Computed values

a free-standing (001) film of 8 cation layers cut from tetragonal (P42/nmc) HfO2, indexed on a 3.6 × 3.6 × 5.2 Å cell, with 2 × (O replaced by 2 F) on each face per 25 Å² cell | HSE06 on r²SCAN+rVV10 geometries (remark: not checked against measurements; it may have no barrier to the lower form; only metastable; the k-mesh can miss a band edge) | electron affinity (from the bulk band edge, mean of both faces): 3.34 eV
unpassivated Ge(111)-2×2 surface with germanium adatoms, reaction SiH3Cl(g) → SiH3* + Cl* (dissociative adsorption; SiH3 goes to the Ge rest atom and Cl to the Ge adatom) at an adatom and the nearest rest atom (bare Ge and bare Ge), 1.66 nm² supercell | RPBE//r²SCAN+rVV10 (remark: r2SCAN+rVV10 missed its lab check on barriers) | activation barrier (from the adsorbed state): 0.44 eV | transition-state energy (relative to the separated reactants): 0.63 eV | reverse barrier: 1.01 eV | overall barrier (largest rise from any state to a later one): 0.63 eV
F substituting for N near the Si₃N₄/GaN interfaces on both polar faces, 1.2 Å inside GaN from interface 1, Si₃N₄/GaN on the (0001) Ga face | HSE06 (remark: one site in one model; a metastable level; this method missed its lab check) | transition level above valence band of GaN (+2/+1): 2.93 eV | transition level above valence band of GaN (+1/0): 2.31 eV
ordered Hf₀.₅Zr₀.₅O₂ [Pc, #7], Ga(Hf)–V(O) center, O site, CN = 2 Hf + 1 Zr, ⟨d⟩ = 2.11 Å, M = 1 μB (q = 0) and 0 μB (q = -1) | HSE06 + one-dimensional multiphonon theory (remark: one charge is never the lowest (negative U); one vibration describes it poorly; such values missed their lab check badly, and real capture can be far faster) | direct multiphonon capture cross-section at 300 K (electron capture at charge 0): 3.9e-17 cm² | direct multiphonon capture cross-section at 150 K (electron capture at charge 0): 2.9e-17 cm² | direct multiphonon capture cross-section at 450 K (electron capture at charge 0): 5.9e-17 cm² | direct multiphonon capture coefficient at 300 K (electron capture at charge 0): 3.4e-10 cm³/s | activation energy of the capture cross-section near 300 K (electron capture at charge 0): 0.02 eV
the reactant complex of the gas-phase ligand exchange Ta((CH3)3CN)(N(CH3)2)3 + Al(CH3)2Cl → Ta((CH3)3CN)(N(CH3)2)2Cl + Al(N(CH3)2)(CH3)2, singlet | ωB97X-D3(BJ) | Al-N distance (bond that the reaction forms): 4.04 Å | Al-N Mayer bond order (bond that the reaction forms): 0.00
cubic diamond (C), Be(C)–Sn(C) center, energetically preferred configuration in each charge state | HSE06 | transition level above valence band (0/-1): 4.96 eV | pressure coefficient of the transition level's height above the valence band (0/-1): 13 meV/GPa | pressure coefficient of the transition level's depth below the conduction band (0/-1): -8 meV/GPa
amorphous oxide of Ga and Zn in the atomic ratio 1:5, O atom (bonded to 4 Zn; 3.62 Å from the defect) at an O vacancy holding two H (charge +2; as one H on metal and a hydroxyl; the missing O was bonded to 2 Ga and 1 Zn; nearest metals Ga at 1.7 Å, Zn at 2.0 Å, Ga at 2.9 Å, Zn at 3.0 Å and Ga at 3.3 Å) | r2SCAN (remark: not checked against measurements; a learned potential made the glass; without the cell's charged background, about 0.2 eV higher per unit of positive charge; with the core hole its sign may differ) | initial-state O 1s binding-energy shift (relative to its element's mean in the defect-free film): -0.25 eV | initial-state O 1s binding-energy shift (relative to the same atom without the defect): 0.19 eV
thermal ALD, Ni(tmeda)Cl₂ → O₃, Ni on Ni(111), doses: 10 Pa for 2 s then 100 Pa for 10 s, with 5 s purges, tmeda: tetramethylethylenediamine | a mean-field microkinetic model on RPBE//rev-vdW-DF2 (worse than guessing on published processes) (remark: this model missed its lab check; the growth of metal is probably false, as such processes give oxides; the model has no sink for the precursor's carbon, so any that stays limits growth; the precursor may be bound too weakly, as this method favours another spin; no growth of Ni, with solid NiO favoured; that may be false, as this functional puts deposition too far uphill) | net Ni growth per cycle (100 °C): 0.00 atoms/nm²
4H-SiC [P6₃mc, #186], Be(C), 4H, +1 charge state, spin-3/2, quasi-cubic (k) C site, C3v point symmetry | DD-PBE0 on HSE06 geometries (remark: this charge is never the stable one) | net spin on all the Be atoms: 0.95 electrons | net spin on all the C atoms: 0.97 electrons | net spin on all the Si atoms: 1.08 electrons
low-density a-InGaZnO₄ model with ρ = 5.53 g·cm⁻³, O atom (neighbours Ga at 1.87 Å (which has 4 O), In at 2.02 Å (5 O), In at 2.14 Å (5 O)), quench 5, defect-free, rearranged to lower energy, 1 eV broadening, energies calibrated to expt. ZnO peak | r²SCAN with half a core hole (remark: such values missed their lab check; a learned potential made the glass) | onset of the O K-edge absorption (where the cross-section reaches 0.25 Mb): 531.65 eV | centroid of the O K-edge absorption (over 528 to 548 eV): 538.75 eV | peak energy of the O K-edge absorption (1st of 4 peaks): 533.3 eV | peak energy of the O K-edge absorption (2nd of 4 peaks): 535.1 eV | peak energy of the O K-edge absorption (3rd of 4 peaks): 537.3 eV | peak energy of the O K-edge absorption (4th of 4 peaks): 544.5 eV
GaAlAs₂ in the P-4m2 structure with 1.56% substitution of As by C (3.4×10²⁰ cm⁻³), periodically doped ordered alloy, neutral impurities, r2SCAN cell parameters from before doping, excluding SOC | r2SCAN (remark: the same calculation in HSE06 missed its lab check) | rise of the absorption edge (undoped host with as many holes in rigid bands): 0.169 eV | optical effective mass (undoped host with as many holes in rigid bands): 0.467 m_e | unscreened plasma energy (undoped host with as many holes in rigid bands): 1.00 eV
bare bixbyite In2O3(111), intact adsorbed hexafluoroacetylacetone (enol), coverage 0.56 per nm² | r²SCAN on r²SCAN+rVV10 geometries | shift of the vacuum level by the adsorbate (relative to the adsorbate-free surface): 0.35 eV
Al [Fm-3m], adsorbed atomic F on the (111) surface, unreconstructed, with the B step (close-packed, with a triangular microfacet), on the vicinal (332) surface with terraces 13.1 Å wide, one F per 8.5 Å of step | RPBE on rescaled PBEsol geometries (remark: the same calculation in r2SCAN+rVV10 missed its lab check) | binding energy to the step (from its best terrace site to its best step site, positive if it gathers at steps): 0.37 eV | change in the step energy per length (on moving the F from the terrace to the step): -43 meV/Å | log10 of the ratio of its best step site's occupancy to its best terrace site's (dilute Boltzmann estimate at 25 °C): 6.3 | log10 of the ratio of its best step site's occupancy to its best terrace site's (dilute Boltzmann estimate at 200 °C): 3.9 | log10 of the ratio of its best step site's occupancy to its best terrace site's (dilute Boltzmann estimate at 400 °C): 2.8
Si(111)-2×2 with adatoms plus rest atoms, clean, Si atom (bonded to 3 C and N) of intact adsorbed SiMe3(NMe2), coverage = 0.65/nm2 | r²SCAN ΔSCF on r²SCAN+rVV10 geometries (remark: its lab check passed, but had no case like this; the real surface's full reconstruction is left out) | core-level Si 2p3/2 binding energy (from the vacuum level of the adsorbate-free surface, calibrated to one measured line): 106.84 eV | core-level Si 2p3/2 binding-energy shift (relative to the substrate's own line): 2.77 eV | initial-state part of the Si 2p3/2 shift (relative to the substrate's own line): 1.06 eV | final-state (screening) part of the Si 2p3/2 shift (relative to the substrate's own line): 1.71 eV
monoclinic ZrO₂, Ti(Zr)–Y(Zr) center, charge 0, spin 1/2, about C1 symmetry, nucleus: O with 3 Zr at 2.18 to 2.22 Å and 1 O at 2.33 Å, with the most spin | r²SCAN on HSE06 geometries (remark: a lower, rearranged state exists) | quadrupole coupling eQVzz/h of ¹⁷O: -10.3 MHz | net spin on the atom (in its Voronoi cell): 0.647 electrons
B–N bond cleavage in B(NH₂)₂–NHB(NH₂)₂ (cluster model of BN) by aqueous H₃PO₄, associative pathway, 3 additional explicit waters, etchant concentration 1 mol/L | r²SCAN-D4/SMD//B3LYP-D4 (remark: this method missed its lab check) | Gibbs energy of the reactant complex relative to the separated reactants (25 °C): -11.2 kJ/mol | Gibbs energy of the first transition state relative to the separated reactants (B-O forms and H transfer, 25 °C): 14.5 kJ/mol | Gibbs energy of the first intermediate relative to the separated reactants (adduct, 25 °C): -63.2 kJ/mol | Gibbs energy of the second transition state relative to the separated reactants (H transfer, 25 °C): -51.5 kJ/mol | Gibbs energy of the second intermediate relative to the separated reactants (adduct, 25 °C): -48.3 kJ/mol | Gibbs energy of the third transition state relative to the separated reactants (H transfer, 25 °C): -47.0 kJ/mol
amorphous In-Ga-Zn oxide (In:Ga:Zn = 2:1:1), Zn atom (bonded to 4 O; 3.11 Å from the defect) at an O vacancy with one H 2.6 Å away (charge -1; as H on metal; the missing O was bonded to 2 In and 2 Zn; the metals nearest to the vacant site are Zn at 1.6 Å, In at 1.9 Å, In at 2.1 Å, Zn at 2.5 Å and Zn at 3.5 Å) | HSE06 on r²SCAN geometries (remark: such values missed their lab check; a learned potential made the glass; metals trap two of the electrons, and in HSE06 such forms are almost never as stable as charge +1) | quadrupole coupling C_Q of ⁶⁷Zn: -18.7 MHz
amorphous In-Zn oxide (In:Zn = 5:1), In atom (bonded to 5 O; 3.79 Å from the defect) at an O vacancy (charge 0; the missing O was bonded to 3 In; nearest metals In at 1.7 Å, In at 1.8 Å, In at 2.1 Å, In at 3.5 Å and In at 3.8 Å) | r2SCAN (remark: not checked against measurements; a learned potential made the glass; it may ionize in a larger cell; with the core hole its sign may differ) | initial-state In 1s binding-energy shift (relative to its element's mean in the defect-free film): -0.29 eV | initial-state In 1s binding-energy shift (relative to the same atom without the defect): 0.06 eV
Ir [Fm-3m], cleavage through a sheet of Be on Ir sites in the (111) plane, 3.91 Be per nm² or 1 per 4 primitive cells of the plane, neutral cell, cut between atomic planes 2.22 Å apart | PBEsol on rescaled r²SCAN geometries (remark: the same calculation in r2SCAN missed its lab check) | change in the relaxed work of separation per Be atom (its segregation energy from the crystal to the new surface, negative if it embrittles): 0.15 eV | relative change in the relaxed work of separation (from the pure crystal's): 1.8 %
near-interfacial V_O defect with one S atom added, a-HfO₂ on a-In₂O₃, within non-crystalline HfO₂, 5.4 Å from interface no. 1 | r2SCAN (remark: one site in one model; a metastable level in HSE06; the defect moves or rebonds away from this site; a nearby site is lower; a lower state of another sort isn't counted; includes a wider rearrangement of the stack; an unsure charge correction; its depth differs with its charge; the same calculation in HSE06 missed its lab check) | transition level above valence band of amorphous In2O3 (+5/+4): 0.43 eV
rock-salt MgO with 4 Be for Mg in 16 formula units, one quasi-random cell, (111) film clamped to the lattice of TiN, space group P1, pseudocubic axes a ≤ b ≤ c | PBEsol (remark: not checked against measurements; for one orientation of the dopants; the film keeps a shear from its dopants' order) | lattice constant a: 4.179 Å | lattice constant b: 4.187 Å | lattice constant c: 4.212 Å
amorphous oxide of In and Zn in the atomic ratio 2:1, In atom (bonded to 5 O; 2.88 Å from the defect) at an O vacancy holding two H (charge +2; as one H on metal and a hydroxyl; the missing O was bonded to 2 In and 2 Zn; nearest metals Zn at 2.2 Å, In at 2.2 Å, Zn at 2.3 Å, In at 2.6 Å and In at 2.9 Å) | HSE06 on r²SCAN geometries (remark: such values missed their lab check, which had only other elements; a learned potential made the glass; includes a lasting rearrangement of the glass) | quadrupole coupling C_Q of ¹¹⁵In: -316 MHz
clean GaN(10-10), reaction C3H8(g) → CH(CH3)2* + H* (dissociative adsorption; CH(CH3)2 goes to the Ga atom and H to the N atom) at two top atoms that face each other across a trough (bare Ga and bare N), 1.32 nm² cell | ωB97M-V//r²SCAN+rVV10 (remark: r2SCAN+rVV10 missed its lab check on barriers) | activation barrier (from the adsorbed state): 0.96 eV | transition-state energy (relative to the separated reactants): 0.44 eV | reverse barrier: 1.62 eV | overall barrier (largest rise from any state to a later one): 0.96 eV
amorphous In-Ga-Zn-O (In:Ga:Zn = 1:4:1), O atom (bonded to 2 In and 2 Ga at 1.97 to 2.16 Å), non-defective cell, melt-quench realization 3 | HSE06 on r²SCAN geometries (remark: such values missed their lab check; a learned potential made the glass) | quadrupole coupling C_Q of ¹⁷O: -3.05 MHz